First-principles data

HSE06+SOC run on wurtzite AlP (space group P63mc), holes finished: thermopower at 600 K for a doping level of 1e+18 cm⁻³ = 636 μV/K, thermopower at 600 K for a doping level of 1e+19 cm⁻³ = 439 μV/K, thermopower at 600 K for a doping level of 1e+20 cm⁻³ = 248 μV/K, thermopower at 600 K for a doping level of 1e+21 cm⁻³ = 99 μV/K